Calculated properties

When the (11-20) surface of TiCrC (space group R3m) (5.9 Å film) is calculated with r²SCAN, the DOS within ~0.2 eV of EF is 0.682 states/eV per atom.
When the (11-20) surface of Hf3NbC2Si2 (space group P3m1) (4.8 Å film) is calculated with TM, the DOS within ~0.2 eV of EF is 0.736 states/eV per atom.
When the (110) face of Ni5Ir4 (space group I4/mmm) (film 11.0 angstroms in thickness) is calculated with r²SCAN, the DOS within ~0.2 eV of EF is 1.563 states/eV per atom.
When In2Ag2Au3 (space group C2/m) is calculated with r²SCAN, the DOS within ~0.2 eV of EF is 0.259 states/eV per atom.
When the (110) face of ZnRhRuTi (space group P4mm) (film 4.3 angstroms in thickness) is calculated with HSE06 (remark: doubtful), the DOS within ~0.2 eV of EF is 0.762 states/eV per atom.
We ran PBEsol on the (101) face of Zn2NiSc3 (space group P4/mmm) (film 12.3 angstroms in thickness) and found that its DOS within ~0.2 eV of EF is 0.828 states/eV per atom.
When the (0001) face of Ag6Au8Pt (space group R-3) (film 11.6 angstroms in thickness) is calculated with r²SCAN, the DOS within ~0.2 eV of EF is 0.298 states/eV per atom.
We ran TASK on WNbHf2C4 (space group C2/m) and found that its DOS within ~0.2 eV of EF is 0.294 states/eV per atom.